compound; case; method; remark; result
dried amorphous SiO2 with 1.4 × 10¹⁴ free OH/cm² and strained, exposed surface Si; GeCl4 adsorbed, A = 1.45 nm² per cell; transition-state theory on r²SCAN+rVV10; "not checked against measurements; one patch of a glass that a learned potential made; the slab has a lower form"; "activation energy for molecular desorption from the Arrhenius equation at 250 °C 0.46 eV; log10(ν_des / s⁻¹) for desorption of the intact molecule at 250 °C 16.0; log10 of the rate constant for non-dissociative desorption in s⁻¹ at 150 °C 10.5; log10 of the rate constant for non-dissociative desorption in s⁻¹ at 250 °C 11.6; log10 of the rate constant for non-dissociative desorption in s⁻¹ at 350 °C 12.3; log10 of the rate constant for non-dissociative desorption in s⁻¹ at 450 °C 12.7"
amorphous Si3N4 with 4.3 NH2 and 4.3 NH per 100 Å² of surface; "RuO4 adsorbed on a full inhibitor layer of CF3COOH (bound by CF3COOH + NH2* → C2O2F3* + NH3; 3.4 per nm²), less one molecule per cell,, A = 1.16 nm² per cell"; transition-state theory on rev-vdW-DF2//r²SCAN+rVV10; "not checked against measurements; one patch of a glass that a learned potential made; the slab has a lower form; with estimated vibrations"; "activation energy for molecular desorption from the Arrhenius equation at 250 °C 0.35 eV; log10 of the rate constant for non-dissociative desorption in s⁻¹ at 150 °C 11.3; log10 of the rate constant for non-dissociative desorption in s⁻¹ at 250 °C 12.1; log10 of the rate constant for non-dissociative desorption in s⁻¹ at 350 °C 12.6"
clean W(110) surface; "tetrakis(dimethylamido)hafnium adsorbed on a full inhibitor layer of acetylacetone (enol) (bound by Hacac → C5H7O2* + ½ H2; 2.7 per nm²), A = 1.48 nm² per cell"; transition-state theory on optB88-vdW//r²SCAN+rVV10; "not checked against measurements; with estimated vibrations"; "activation energy for molecular desorption from the Arrhenius equation at 250 °C 0.82 eV; log10 of the rate constant for non-dissociative desorption in s⁻¹ at 150 °C 9.3; log10 of the rate constant for non-dissociative desorption in s⁻¹ at 250 °C 11.2; log10 of the rate constant for non-dissociative desorption in s⁻¹ at 350 °C 12.5"
amorphous HfO2 with 6.7×10¹⁴ OH/cm²; "(cyclopentadienyl)tris(dimethylamido)hafnium adsorbed on a full inhibitor layer of butanethiol (bound by BuSH + OH* → C4H9S* + H2O; 3.3 per nm²), less one molecule per cell,, A = 1.19 nm² per cell"; transition-state theory on HSE06-D3(BJ)//r²SCAN+rVV10; "not checked against measurements; one patch of a glass that a learned potential made; with estimated vibrations"; "activation energy for molecular desorption from the Arrhenius equation at 250 °C 0.79 eV; log10 of the rate constant for non-dissociative desorption in s⁻¹ at 150 °C 9.7; log10 of the rate constant for non-dissociative desorption in s⁻¹ at 250 °C 11.5; log10 of the rate constant for non-dissociative desorption in s⁻¹ at 350 °C 12.7"